Calculated properties

optB88-vdW//rev-vdW-DF2 gives baddeleyite (zirconium oxide) (remark: not checked against measurements) a harmonic enthalpy of formation at 298 K (from solid Zr and O2 gas at 1 bar) of -3.715 eV/atom.
r2SCAN+rVV10 gives the reaction Si-N + NH3 → Si-NH2 + H-N of one molecule with one Si-N bond in hydrogenated amorphous silicon carbonitride (SiCN:H) with 21% H (modelled as Si46N32C26H28) (at one 1.86 Å bond picked as typical, with the attacked Si bonded to 2 N and 2 C, and the leaving N to 3 Si at angles of 117° and 128° to the bond) (remark: this method missed its lab check on reaction energies; the glass is a bond-switching model; other bonds change too; this glass's gap and easiest reactions may be those of defects; counted from a lower form of the glass) a reaction energy (from the free gas and the empty glass, negative if favourable) of 1.12 eV.
ωB97M-V/C-PCM//B3LYP-D4 predicts that the oxidation of the Si-Si bond in the silicon cluster model Si(OH)₃-SiH₃ by H₂O₂ in aqueous solution (stepwise oxidation mechanism, 6 additional explicit waters, etchant concentration 1 mol/L) (remark: this method missed its lab check) has a Gibbs energy of the reactant complex relative to the separated reactants (25 °C) of 13.5 kJ/mol, a Gibbs energy of the intermediate relative to the separated reactants (adduct, 25 °C) of 72.3 kJ/mol, a Gibbs energy of the second transition state relative to the separated reactants (Si-O forms, Si-Si breaks, O-O breaks and 2 H transfers, 25 °C) of 99.1 kJ/mol and a Gibbs energy of the product complex relative to the separated reactants (25 °C) of -543.2 kJ/mol.
r2SCAN+rVV10 gives wurtzite AlN, 180° domain wall, (112̄0) wall plane (inversion domain wall, armchair type) (remark: this method missed its lab check) an expansion across the wall of 4 pm.
r2SCAN+rVV10//rev-vdW-DF2 gives the reaction MoO2Br2* → MoOBr2* + O* on Mo(110) precovered with 5.3 H per nm² (1.12 nm² cell) (remark: the same calculation in rev-vdW-DF2 missed its lab check on clean surfaces' barriers; it may split as it lands; the barrier may be too high, as the path starts above the reactants' lowest state) an activation barrier from the adsorbed reactant of 0.71 eV.
r2SCAN meta-GGA predicts that rhodium diffusing by the vacancy mechanism in Al₃Sc (scandium trialuminide) [#221] (Al-site substitutional–vacancy pair, vacancy also on the Al site) (remark: not checked against measurements; activation energies built on it missed their lab check) has a migration barrier (in all three dimensions) of 1.63 eV and a top of the highest hop in which the guest moves (above the lowest guest-vacancy pair) of 1.63 eV.
transition-state theory on HSE06-D3(BJ)//r2SCAN+rVV10 predicts that trimethoxy(propyl)silane adsorbed on amorphous MoO₃ slab with a surface OH density of 4.1 per nm², modeling the native oxide on molybdenum (in-plane cell area 1.46 nm², pressure of the gas 10 Pa) (remark: not checked against measurements; one patch of a glass that a learned potential made) has a log10 of the equilibrium fractional coverage by the intact molecule, ignoring reactions (250 °C) of -5.8.
GGA-PBEsol gives Ta on Si's site in zinc-blende GeSi [F-43m] (ordered model, charge +1, Ta relaxed off the site, like an interstitial beside a vacancy) (remark: from a small supercell, whose images affect the defect strongly) a distance from Ta to Si (the nearest Si among the neighbors of Ta and of its starting site) of 2.49 Å, a distance from Ta to Si (the 2nd to 3rd nearest Si among the neighbors of Ta and of its starting site) of 2.56 Å, a distance from Ta to Ge (the 2 nearest Ge among the neighbors of Ta and of its starting site) of 2.61 Å, a distance from Ta to Ge (the 3rd nearest Ge among the neighbors of Ta and of its starting site) of 2.63 Å, a distance from Ta to Ge (the 4th to 6th nearest Ge among the neighbors of Ta and of its starting site) of 2.94 Å and a distance from Ta to Ge (the 7th nearest Ge among the neighbors of Ta and of its starting site) of 4.40 Å.
r2SCAN meta-GGA predicts that an O atom (bonded to 2 In and 2 Zn; 2.99 Å from the defect) at an O vacancy (charge +2; the missing O was bonded to 3 In and 1 Zn; nearest metals Zn at 1.7 Å, In at 2.6 Å, In at 2.7 Å, In at 2.8 Å and Zn at 3.2 Å) in amorphous In-Zn oxide (In:Zn = 1:3) (remark: not checked against measurements; a learned potential made the glass; includes a lasting rearrangement of the glass; without the cell's charged background, about 0.2 eV higher per unit of positive charge; with the core hole its sign may differ) has an initial-state O 1s binding-energy shift (relative to its element's mean in the defect-free film) of 0.17 eV and an initial-state O 1s binding-energy shift (relative to the same atom without the defect) of 0.24 eV.
PBE0-D3(BJ)//ωB97X-D3(BJ) gives the gas-phase ion-pair formation e⁻ + Zn(NEt2)2 → Zn(NEt2)⁻ + NEt2⁺ (rearranged) + e⁻ (remark: not checked against measurements) a thermochemical threshold energy at 0 K of 6.90 eV.
HSE06 hybrid DFT predicts that a pair made of the hydrogen interstitial and antisite silicon on the nitrogen sublattice in beta-silicon nitride (charge -1, spin 1/2, on the N site with 3 Si at a mean 1.74 Å, about C1 symmetry, nucleus: Si with 3 N at 1.77 to 1.78 Å and 1 Si at 2.22 Å, 2.22 Å from the atom with the most spin) (remark: this charge is never the stable one) has a net spin on the atom (in its Voronoi cell) of 0.205 electrons, a net s spin on the atom (in its PAW sphere) of 0.041 electrons, a net p spin on the atom (in its PAW sphere) of 0.046 electrons and a net d spin on the atom (in its PAW sphere) of 0.009 electrons.
HSE06 hybrid DFT predicts that interstitial O next to interstitial O in alpha-quartz SiO2 [P3221] (in its lowest form at each charge) (remark: the supercell may bias an open shell's anisotropy; not checked against measurements) has a transition level above the valence band top at a hydrostatic volume change of -1.5% (-1/-2) of 5.214 eV, a transition level above the valence band top at a hydrostatic volume change of +1.5% (-1/-2) of 5.241 eV, a transition level above the valence band top at -2% biaxial strain in the (001) plane (-1/-2) of 5.191 eV, a transition level above the valence band top at +2% biaxial strain in the (001) plane (-1/-2) of 5.232 eV, a transition level above the valence band top at -1% strain under uniaxial stress along [100] in the most favourable orientation (-1/-2) of 5.213 eV and a transition level above the valence band top at +1% strain under uniaxial stress along [100] in the most favourable orientation (-1/-2) of 5.218 eV.